Calculated properties

Compound & Space group & Case & Functional & HSE06-D4 adsorption energy of CO [eV] \\
\hline
LaBi2CuO4Br2 & Cccm & (010) surface & the study of adsorption in HSE06+D4 (starting from r2SCAN's structures) & -0.86 \\
potassium lithium phosphide (KLi2P) & #59 & (001) slab, slab: large & the study of adsorption in HSE06+D4 (starting from r2SCAN's structures) & -0.45 \\